Computed values

RPBE//rev-vdW-DF2 gives Si2Cl6* → SiCl2SiCl3* + Cl* on Br-precovered, Si-terminated tetragonal MoSi2(112) (4.8 Br/nm²) (lateral cell area: 1.24 nm²) (remark: the surface itself rearranges; the layer rearranges into a higher form than its reference, and a lower one may exist; the saddle is mainly another motion than the bond's breaking) a TS energy vs. gas-phase reactant of 3.54 eV.
rev-vdW-DF2 gives the reaction Ru(cymene)(chd)* → Ru(cymene)* + chd* on Ru(0001) precovered with 5.0 O per nm² (1.59 nm² cell, chd: 1,3-cyclohexadiene, cymene: p-cymene) (remark: this method missed its lab check on clean surfaces' barriers; the barrier may be too high, as the path starts above the reactants' lowest state; the path may rise further; any barrier to entering the layer is left out; only an estimate, as no saddle converged) a TS energy vs. gas-phase reactant of -0.06 eV.